Q: What does PBEsol ΔSCF on r2SCAN+rVV10 geometries give for a surface Ir atom (bonded to 9 Ir, and to C of the adsorbate; 1.1 Å below the adsorbate-free surface's top heavy atom) beside reacted Co(CO)3(NO) (split into C2CoNO3 (on Ir) and CO (on Ir and O)) on Ir(111), with a quarter layer of O in fcc hollows (2×2) (coverage 0.98 per nm²) (remark: its lab check passed, but had no case like this; other products may be lower)?
A: The EB(Ir 4f7/2) (EF = 0, calibrated to one experimental line) is 60.73 eV and the Ir 4f7/2 CLS relative to the substrate component is -0.08 eV.